| Formula | Space group | System | Functional | Remark | Electron effective mass [m_0] | experiment |
|---|---|---|---|---|---|---|
| AgTaO3 | Pm-3m | - | HSE | doubtful | 0.37 | - |
| Ba2 O8 Sr1 Ta2 | R-3m, No. 166 | in the unit cell of Ba2SrV2O8 | SOGGA | - | 0.42 | - |
| Cs2PdS2 | Immm | on the lattice of Cs2PdSe2 | LAK | doubtful | 1.39 | - |
| Mg7CdO8 | R-3m | on the lattice of Mg7ZnO8 | r²SCAN | - | 0.76 | - |
| GeSi7 | Cm | -0.8% biaxial strain in the (010) plane | GFN1-xTB (tight binding) | doubtful | 0.32 | - |
| BaSrLaRuO6 | F-43m | - | r2SCAN+rVV10 | not the ground state | 0.78 | - |
| Al5 As2 N3 | C2, No. 5 | - | GGA-PBEsol | - | 0.28 | - |
| Cs2 Sr1 Te2 | Ibam, No. 72 | - | GGA-PBEsol | - | 0.29 | - |
| B2 Cr1 Ga1 O6 | R-3, No. 148 | - | rSCAN | doubtful | 4.41 | - |
| Ca2 Ge1 O6 Sn1 | I4/m, No. 87 | - | TASK | - | 0.36 | - |
| Ca3 O14 Sc3 Sn2 Ta1 | P321, No. 150 | - | TM | - | 0.52 | - |
| Bi1 Li3 Se4 | I-42m, No. 121 | - | vdW-DF-cx | doubtful | 0.52 | - |
| Ag2HfSe3 | C2/m | at 3 GPa | r²SCAN | - | 1.46 | - |
| B2 In1 N3 | P6_3/m, No. 176 | at 1 gigapascals | LDA | - | 0.27 | - |
| alpha-CsPbBr3 | - | ε = +1% along [110], all other strain components zero | SCAN | - | 0.22 | - |
| Pb2SnS3 | Amm2 | -1.5% uniaxial strain along [001], other dimensions held | r2SCAN+rVV10 | - | 0.24 | - |
| PbZn6S7 | R3m | - | GGA-PBEsol | - | 0.99 | - |
| Al4 In1 P4 Sb1 | R3m, No. 160 | ε_biax = +1% in the (0001) plane | r2SCAN-L | - | 0.38 | - |
| Ca1 Mg5 Se6 | C2/m, No. 12 | +1.6% biaxial strain parallel to (100), zero out-of-plane strain | GGA-PBEsol | - | 0.34 | - |
| C14H12F12I2N2 | P-1, No. 2 | at 2 gigapascals | SCAN+rVV10 | doubtful | 7.28 | - |
| Cu6 Nb1 Te8 V1 | P-4m2, No. 115 | - | r²SCAN | - | 1.28 | - |
| H4 I3 N1 Sn1 | R3, No. 146 | - | GGA-PBEsol | - | 0.25 | - |
| Ba2 O2 Pb1 S2 | P2_1/m, No. 11 | in the unit cell of Ba2GeO2S2 | GGA-PBEsol | - | 0.36 | - |
| Sc2Te2ClBr | Cm | - | r2SCAN+rVV10+SOC | doubtful | 1.44 | - |
| C7H8Cl2O4 | C2 | at 2 GPa | rev-vdW-DF2 | doubtful | 4.67 | - |
| C4H12F4O2Se2Sn2 | P-1 | +2.4% uniaxial strain along [100] | r2SCAN+D3(BJ)-ATM | - | 1.76 | - |
| S4 Sc4 Se1 Te1 | C2/m, No. 12 | - | r2SCAN+D3(BJ) | doubtful | 0.68 | - |
| Ag1 Ga2 I1 S3 | Cm, No. 8 | - | r²SCAN | - | 0.24 | - |
| Fe1 H6 Pb2 | Fm-3m, No. 225 | - | GGA-PBEsol | - | 0.54 | - |
| C4H20Cl6Ir2O6 | P-1, No. 2 | ε_biax = +1.6% in the (001) plane | r2SCAN+D3(BJ)-ATM | doubtful | 4.14 | - |
| Ge1 Si1 | P-6m2, No. 187 | ε_biax = -0.75% in the (10-10) plane | TASK | - | 0.31 | - |
| Bi2Se3 | P31c | +2% biaxial strain in the (10-10) plane | PBEsol+D3(BJ) | - | 0.26 | unstrained Bi2Se3 (R-3m): electron mass = 0.155 m_e |